Calculations on a Co dopant on a B site in c-BN (net spin 1 μB at charge +1 and 2 μB at charge 0) with HSE06 (remark: the carrier changes its orbital on the way; such barriers missed their lab check, and real ones can be far lower) yield a Marcus hole-capture barrier, q = 0 of 0.13 eV.
Calculations on Se-substituted AlP (F-43m, 1.56% Se occupancy on the P site, 3.8×10²⁰ cm⁻³) (periodic array of neutral dopants, at the undoped r2SCAN lattice, no spin-orbit coupling) with r2SCAN (remark: not checked against measurements) yield a rigid-band Fermi level above the CBM of the pristine host at the same electron density of 0.234 eV and a DOS(E<sub>F</sub>) of the pristine host under equivalent rigid-band electron doping of 2.7e+21 per eV per cm³.
Calculations on the band of the antisymmetric C-H stretch of CH3 bonded to Si (2 modes per cell) at the reacting site after the step SiHMe3 → SiMe3* + H* on Ru(0001) with no preadsorbed species (1.0 nm² cell) with r2SCAN+rVV10 (remark: not checked against measurements; the product may have lower forms) yield an infrared band strength per cell for out-of-plane polarisation of 2.9 km/mol.
Calculations on the etch step *Al + *OH + HCl(g) → *Al-Cl + H2O(g) (HCl turning OH into H2O) on hydroxylated α-Al<sub>2</sub>O<sub>3</sub>(1-102) with surface densities of 4.1 nm⁻² terminal OH and 4.1 nm⁻² bridging OH (1.22 nm² cell) with rev-vdW-DF2//r2SCAN+rVV10 (remark: not checked against measurements; a better way to the gas may need less) yield an E<sub>des</sub> of the gaseous product of 1.49 eV.
Calculations on Mg segregated to the coincidence interface between Mo(110) and TiN(001) (one solute atom per 0.84 nm², matched at 12:10 surface cells, rotated by 26.2°, TiN strained by -1.9% and -4.1%) with RPBE (remark: not checked against measurements; an idealized interface, with no sites tried inside the TiN) yield a solute binding energy at the most stable site relative to a substitutional site in bulk Mo, negative if bound of -0.69 eV.
Calculations on SiH<sub>2</sub>I<sub>2</sub>(ads) → SiH<sub>2</sub>I(ads) + I(ads) on acac-precovered (1.9 nm⁻²) Ni/Si-terminated NiSi(111) (1.54 nm² cell, acac: acetylacetonate) with harmonic transition-state theory on RPBE//rev-vdW-DF2 (remark: any barrier to entering the layer is left out; no saddle was found on the path) yield a log10 of the reactive sticking coefficient at 300 °C, neglecting site blocking by the layer of -10.5.
With r2SCAN, we obtain for H interstitial at the perfect screw (0°) dislocation in GaAs (space group F-43m) (Burgers vector 1/2⟨110⟩, line along ⟨110⟩, core structure: glide set, reconstructed with a double period, one defect per 16.0 Å of line) a distance between hydrogen and its closest atom in the bulk, charge +1 of 1.54 Å and a net charge on the hydrogen atom from Löwdin population analysis, for the bulk defect with total charge +1 of -0.03 e.
Calculations on the reaction Al(CH2CHCH2)(N(CH3)2)* → Al(CH2CHCH2)* + N(CH3)2* on Al-terminated Ni2Al3(10-11) with harmonic transition-state theory on RPBE//rev-vdW-DF2 yield a log10 of the forward rate constant in s⁻¹ at 200 °C of 5.2, a log10 of the forward rate constant in s⁻¹ at 300 °C of 6.6, a log10 of the forward rate constant in s⁻¹ at 400 °C of 7.6 and a log10 k<sub>b</sub> (s⁻¹ per site, unit coverages) at 300 °C of 7.0.